Computed values

[SCAN] cubic CsNbCl6 (F-43m): enthalpy of formation = -1.76 eV/atom